DFT results

KF<sub>3</sub> (R-3m, No. 166) by r2SCAN+rVV10 => net magnetic moment 0.00 μB per atom
Cd<sub>2</sub>InAsTe (R3m, No. 160) by r2SCANh => net magnetic moment 0.00 μB per atom
Cs<sub>2</sub>KYCl<sub>6</sub> (Fm-3m, No. 225) by r2SCAN+rVV10 => net magnetic moment 0.00 μB per atom
LuOI (P4/nmm, No. 129) by rev-vdW-DF2 => net magnetic moment 0.00 μB per atom
Li<sub>3</sub>SbS<sub>4</sub> (Pmn2<sub>1</sub>, No. 31) by r²SCAN => net magnetic moment 0.00 μB per atom
Ba<sub>2</sub>CaNiPd (C2/m, No. 12) by r²SCAN => net magnetic moment 0.02 μB per atom
Pd<sub>6</sub>SbTe<sub>2</sub> (I4mm, No. 107) by r²SCAN => net magnetic moment 0.00 μB per atom
Li<sub>3</sub>(CN<sub>2</sub>)(OCN) (R3m, No. 160) by HSE06 => net magnetic moment 0.00 μB per atom
Rb<sub>2</sub>HgSnSe<sub>4</sub> (I-42m, No. 121) by r²SCAN => net magnetic moment 0.00 μB per atom
CaPtSi (P-6m2, No. 187) by GGA-PBEsol => net magnetic moment 0.00 μB per atom
tetradymite-type Bi2Te2Se (R-3m) by r2SCAN+D3 => net magnetic moment 0.00 μB per atom
Sc<sub>2</sub>Tc<sub>3</sub>Al (P6<sub>3</sub>/mmc, No. 194) by r²SCAN => net magnetic moment 0.00 μB per atom
Mg<sub>2</sub>PdIn (F-43m, No. 216) by LDA => net magnetic moment 0.00 μB per atom
SrCa2(O2)3 (I4/mmm) by r²SCAN => net magnetic moment 0.00 μB per atom
Sr2YN2 (P-3m1) by GGA-PBEsol => net magnetic moment 0.00 μB per atom
KI3Cl2 (P21/m) by r2SCAN+rVV10 => net magnetic moment 0.00 μB per atom